ordered PtGe$_{0.5}$Si$_{0.5}$ [P2$_{1}$/m], (010) facet, t$_{film}$ = 5.5 Å | DFT-PBEsol (remark: doubtful) | density of states at the Fermi level: 0.444 states/eV per atom
TiW2HfSi4 [Pmm2], Ge substituting for Si (next to 2 Hf, 6 Si, 1 Ti and 3 W), 25% Ge | DFT-r2SCAN (remark: doubtful: the cells may differ in a second way, such as a distortion that only some of them made, so their differences needn't come from the stated change) | density of states within about 0.4 eV of the Fermi level: 0.488 states/eV per atom
YCI [C2/m], sheet, 1 layer | r²SCAN+D3(BJ) | cleavage energy: 0.3 J/m2
Al$_{2}$CS [R3m], (11$\bar{2}$0) facet, t$_{film}$ = 10.4 Å | DFT-PBE | ionization potential: 4.8 eV
ordered Si$_{0.75}$Ge$_{0.25}$C [P$\bar{4}$3m] | DFT-PBE | highest zone-centre vibration of the computed cell: 789.1 cm⁻¹ | energy of mixing from SiC and GeC in the F-43m structure: 6.701 meV/atom
AlBN$_{2}$ [P3m1] | PET-OMAD-S+D3(BJ) (machine-learned potential) | volume: 8 Å³/atom
pyrophanite (manganese titanate) [R$\bar{3}$], neutral manganese monovacancy (V$_{\mathrm{Mn}}$), 40-atom supercell | DFT-PBEsol | mean outward shift of the defect site's first shell of neighbours: 0.154 Å | largest shift of a host atom: 0.192 Å
CdSnSb2 [R3m], (11-20) surface, 4.7 Å film | DFT-PBE | ionization potential: 4.9 eV